Simulation summary

* cubic Y2O3 (Ia-3, No. 206), F substituting for O (F_O): HSE06 hybrid DFT (remark: a lower state may be missing; the host's gap may be too narrow; this method missed its lab check) (1+/0) thermodynamic transition level above the valence band edge 5.06 eV, donor ionization energy (1+/0) 0.60 eV
* polar orthorhombic HfO2 (Pca2_1, No. 29), H interstitial (H_i), most stable configuration of each charge state: DD-r2SCAN (remark: not checked against measurements) (1+/1-) thermodynamic transition level above the valence band edge 4.47 eV, ∂(ε(+1/-1) − E_VBM)/∂P 6 meV/GPa, pressure coefficient of EC − ε(+1/-1) 6 meV/GPa
* ferroelectric orthorhombic ZrO2, C substituting for Zr (C_Zr): G0W0 from r2SCAN + r2SCAN relaxation energies (remark: the carriers may be the host's own; a charge may not be stable; the host's gap may be too narrow; the carriers probably lie mostly on the host's atoms; not converged with the cell's size; not checked against measurements) (4+/3+) thermodynamic transition level above the valence band edge 1.02 eV
* orthorhombic GeSe, Cu interstitial (Cu_i): DD-RSH-CAM (remark: a lower state may be missing; less sure for a partly filled d or f shell; this method missed its lab check) (1+/1-) thermodynamic transition level above the valence band edge 1.03 eV, (1+/1-) thermodynamic transition level below the conduction band edge 0.26 eV
* Se-site Cl in free-standing InSe single layer: r2SCAN+rVV10 with spin–orbit coupling (remark: depends on the cell's size; such values missed their lab check) acceptor ionization energy (0/1-) 1.67 eV, (0/1-) thermodynamic transition level below the conduction band edge 0.38 eV, ε(0/-1) − E_vac -4.57 eV
* Si, substitutional Na dopant (Na_Si): HSE06 hybrid DFT (remark: a charge may not be stable) acceptor ionization energy (0/1-) 0.87 eV, (0/1-) thermodynamic transition level below the conduction band edge 0.27 eV, (1-/2-) thermodynamic transition level above the valence band edge 1.04 eV, (1-/2-) thermodynamic transition level below the conduction band edge 0.10 eV
* free-standing 2H-MoSe2 monolayer with Ru at the Mo site: r2SCAN+rVV10 (remark: such values missed their lab check) acceptor ionization energy (0/1-) 1.57 eV, (0/1-) thermodynamic transition level below the conduction band edge 0.00 eV, ε(0/-1) − E_vac -4.01 eV
* Mo on S's site in free-standing monolayer MoSSe (Janus 2H): r2SCAN+rVV10 with spin–orbit coupling (remark: such values missed their lab check) (1+/0) thermodynamic transition level above the valence band edge 0.35 eV, donor ionization energy (1+/0) 1.25 eV, ε(+1/0) − E_vac -5.47 eV, acceptor ionization energy (0/1-) 1.26 eV, (0/1-) thermodynamic transition level below the conduction band edge 0.33 eV, ε(0/-1) − E_vac -4.55 eV
* sinoite (Si2ON2), F substituting for N (F_N): r2SCAN with HSE06 band edges (remark: the host's gap may be too narrow; the carriers probably lie mostly on the host's atoms) (2+/0) thermodynamic transition level above the valence band edge 2.64 eV, (2+/0) thermodynamic transition level below the conduction band edge 3.97 eV
* α-quartz SiO2 (P3_221, No. 154), Br substituting for O (Br_O), N↑ − N↓ equivalent to 1 μB at q = 0 and 0 μB at q = -1: r2SCAN meta-GGA (remark: this method missed its lab check) acceptor ionization energy (0/1-) 4.91 eV, (0/1-) thermodynamic transition level below the conduction band edge 1.70 eV
* C (Fd-3m), Mg on C's site: G0W0 from r2SCAN + r2SCAN relaxation energies (remark: an unsure finite-size correction; the host's gap may be too narrow; not converged with the cell's size; not checked against measurements) (1-/2-) thermodynamic transition level above the valence band edge 3.29 eV
* 4H-SiC (P6_3mc, No. 186), Y substituting for Si (Y_Si), most stable configuration of each charge state: DD-r2SCAN (remark: the spin is unsure; not checked against measurements) (1+/0) thermodynamic transition level above the valence band edge 0.40 eV, ∂(ε(+1/0) − E_VBM)/∂P 3 meV/GPa, pressure coefficient of EC − ε(+1/0) 0 meV/GPa